Compound & Symmetry & System & Functional & Remark & Isotropic ¹⁷⁷Hf hyperfine coupling a [MHz] & Axial ¹⁷⁷Hf hyperfine coupling b (A∥ = a + 2b) [MHz] \\
\hline
monoclinic hafnium oxide & P2$_{1}$/c & substitutional zirconium impurity at the hafnium site adjacent to a substitutional carbon impurity at the oxygen site, charge -1, spin 1/2, on the O site with 4 Hf at a mean 2.20 Å, about C1 symmetry, nucleus: Hf with 6 O at 2.04 to 2.27 Å and 1 C at 2.27 Å, 2.27 Å from the atom with the most spin & DD-PBE0 on HSE06 geometries & this charge is never the stable one; the isotropic part lacks core polarization & 122 & 16.8 \\